Computed values

initially clean asymmetric-dimer Si(100)-p(2×2) with F added to a coverage of 3.4 × 10¹⁴ atoms/cm², recoil ejection of SiF from the surface, single 8.549 eV recoil event, entire SiF fragment knocked perpendicularly away from the surface, initially held by 3 Si–Si bonds with its Si atom 1.52 Å lower than the highest atom, lateral cell area 1.18 nm², 0 K / r²SCAN molecular dynamics / kinetic energy of SiF along the surface normal at t = 8.97 fs 7.55 eV / kinetic energy of SiF along the surface normal at t = 18.73 fs 5.39 eV / kinetic energy of SiF along the surface normal at t = 30.37 fs 3.32 eV / kinetic energy of SiF along the surface normal at t = 45.29 fs 2.42 eV / kinetic energy of SiF along the surface normal at t = 64.11 fs 1.76 eV / kinetic energy of SiF along the surface normal at t = 82.23 fs 1.25 eV